Computed values

| crystal | space group | functional | mean infrared-active phonon frequency [cm-1] |
|---|---|---|---|
| TiTaVO6 | P42nm | derived from displacements and Berry phases for the dielectric response (r²SCAN) | 210 |